Simulation summary

r2SCAN gives Ce3Tl (Pm-3m) a scattering efficiency of the strongest Raman line of 0 ×10⁻⁹ per cm per sr and a Raman scattering efficiency dS/dΩ summed over all modes of 0 ×10⁻⁹ per cm per sr. r2SCAN gives B2 ScPt a scattering efficiency of the strongest Raman line of 0 ×10⁻⁹ per cm per sr and a Raman scattering efficiency dS/dΩ summed over all modes of 0 ×10⁻⁹ per cm per sr. r2SCAN predicts that Mg3NF3 (Pm-3m) has a scattering efficiency of the strongest Raman line of 0 ×10⁻⁹ per cm per sr, a Raman scattering efficiency dS/dΩ summed over all modes of 0 ×10⁻⁹ per cm per sr and an average electronic permittivity ε<sub>el</sub> of 2.63. r2SCAN gives TiIr (P4/mmm) a scattering efficiency of the strongest Raman line of 0 ×10⁻⁹ per cm per sr and a Raman scattering efficiency dS/dΩ summed over all modes of 0 ×10⁻⁹ per cm per sr. r2SCAN predicts that Gd<sub>3</sub>InN (Pm-3m) has a scattering efficiency of the strongest Raman line of 0 ×10⁻⁹ per cm per sr and a Raman scattering efficiency dS/dΩ summed over all modes of 0 ×10⁻⁹ per cm per sr. r2SCAN predicts that Sc3SnO (Pm-3m) has a scattering efficiency of the strongest Raman line of 0 ×10⁻⁹ per cm per sr and a Raman scattering efficiency dS/dΩ summed over all modes of 0 ×10⁻⁹ per cm per sr. r2SCAN predicts that L12 ScAl3 (Pm-3m) has a scattering efficiency of the strongest Raman line of 0 ×10⁻⁹ per cm per sr and a Raman scattering efficiency dS/dΩ summed over all modes of 0 ×10⁻⁹ per cm per sr. r2SCAN predicts that MoZn<sub>7</sub> (Fm-3m) has a scattering efficiency of the strongest Raman line of 0 ×10⁻⁹ per cm per sr and a Raman scattering efficiency dS/dΩ summed over all modes of 0 ×10⁻⁹ per cm per sr. r2SCAN predicts that B2 ScRh has a scattering efficiency of the strongest Raman line of 0 ×10⁻⁹ per cm per sr and a Raman scattering efficiency dS/dΩ summed over all modes of 0 ×10⁻⁹ per cm per sr. r2SCAN gives rock salt calcium oxide a scattering efficiency of the strongest Raman line of 0 ×10⁻⁹ per cm per sr, a Raman scattering efficiency dS/dΩ summed over all modes of 0 ×10⁻⁹ per cm per sr and an average electronic permittivity ε<sub>el</sub> of 3.52. In the lab, it shows an electronic permittivity of 3.33 (rocksalt). r2SCAN gives Hf3TiN4 (Pm-3m) a scattering efficiency of the strongest Raman line of 0 ×10⁻⁹ per cm per sr and a Raman scattering efficiency dS/dΩ summed over all modes of 0 ×10⁻⁹ per cm per sr. r2SCAN gives antiperovskite Ce<sub>3</sub>AlC a scattering efficiency of the strongest Raman line of 0 ×10⁻⁹ per cm per sr and a Raman scattering efficiency dS/dΩ summed over all modes of 0 ×10⁻⁹ per cm per sr.